r²SCAN+rVV10 with HSE06 band edges run on SnB2O3F2 (space group P31m), indium incorporated on the tin sublattice finished: FWHM at 300 K of the luminescence from electron capture by a centre of charge 0 = 0.75 eV
r2SCAN run on Sc2RhB6(041) surface (space group Pbam), terminated by B over RhB2 finished: outward relaxation of surface B atoms relative to the slab center = -0.15 Å